compound, symmetry, case, functional, remark, surface energy γ [J m-2]
(100)-oriented CrBr2 surface, "C2/m, No. 12", "top layer Br, then Cr", r2SCAN+U+rVV10, -, 0.22
(010)-oriented Y2RuIrGa surface, "Imm2, No. 44", "top layer Y, then RuIrGa", r2SCAN, -, 1.26
MnF5, P21, "(001) surface, ending in half a plane of F over F, Mn, half a plane of F and F", r2SCAN+rVV10, "The electron affinity lies outside the usual range, so it may be wrong", 0.14
(101)-oriented CeRuB2 surface, "Pnma, No. 62", "top layer Ru, then 2 Ce", r2SCAN, -, 1.79
(100)-oriented Ta2O5 surface, "C2/m, No. 12", "top layer O, then TaO", r2SCAN, -, 0.83
(201)-oriented Ba7Ir6O19 surface, "C2/m, No. 12", "top layer BaO, then Ir", r2SCAN, -, 0.98
(010)-oriented kyanite-type Al2GeO5 surface, -, "top layer Al2O4, then AlGe2O4", r2SCAN, -, 1.32
(100)-oriented NiP surface, "Cmc21, No. 36", "top layer P, then Ni", r2SCAN, -, 1.00